First-principles data

HfWN2 (11-20) (P-6m2, hexagonal), 4.4 Å thin film; LDA; average nearest-neighbour interatomic distance: 2.071 Å; film thickness (nucleus to nucleus): 2.933 Å; separation of the closest pair of atoms: 1.998 Å